{"compound": "bulk Mo", "space_group": "Im-3m", "system": "etch reaction Mo(s) + Hhfac(g) → Mo(hfac)(g) + 0.5 H2(g)", "method": "r2SCAN+rVV10", "overall reaction energy per atom removed [eV]": 4.06}